Calculated properties

formula & space group & case & measured & functional & result \\
\hline
Ir-Pt compound IrPt$_{2}$ & I4/mmm & - & - & r²SCAN & unit-cell edge length a 2.766 Å; c-axis lattice parameter 11.72 Å; ρ 21.58 g cm⁻³; average nearest-neighbor distance ⟨d$_{NN}$⟩ 2.734 Å \\
TiV$_{2}$TaC$_{4}$ (titanium vanadium tantalum carbide) & Pmm2 & - & - & r²SCAN & unit-cell edge length a 3.026 Å; unit cell dimension b 4.288 Å; c-axis lattice parameter 6.051 Å; ρ 8.010 g cm⁻³; average nearest-neighbor distance ⟨d$_{NN}$⟩ 2.108 Å \\
2H-niobium disulfide & - & - & a = 3.31, c = 11.89 Å (hexagonal, two-layer), density 4.41 g/cm³ (hexagonal) & r2SCAN+D3(BJ) & unit-cell edge length a 3.333 Å; c-axis lattice parameter 11.95 Å; ρ 4.536 g cm⁻³; average nearest-neighbor distance ⟨d$_{NN}$⟩ 2.472 Å; smallest first-neighbour distance of sulfur 2.472 Å; distance from S to its farthest first-shell neighbor 2.472 Å \\
Mg-Cd-Sc-In compound Mg$_{2}$CdSc$_{6}$In$_{3}$ & C2/m & +2.4% biaxial strain in the (100) plane & - & r²SCAN & unit-cell edge length a 10.46 Å; unit cell dimension b 6.643 Å; c-axis lattice parameter 7.952 Å; ρ 4.710 g cm⁻³; average nearest-neighbor distance ⟨d$_{NN}$⟩ 3.092 Å; distance from Cd to its farthest first-shell neighbor 3.455 Å \\